Simulation summary

| formula | system | theory | remark | harmonic O-H stretching frequency [cm⁻¹] | d(O–H) [Å] | net charge on H by Bader partitioning [e] |
|---|---|---|---|---|---|---|
| interstitial hydrogen in amorphous gallium tin oxide (Ga:Sn = 1:1) | charge +1, hydroxyl O bonded to Ga at 2.04 and 2.16 Å and Sn at 2.25 Å, next O at 1.75 Å from H | r²SCAN | a learned potential made the glass; this method's wavenumbers just missed their lab check | 3214 | 0.993 | 0.63 |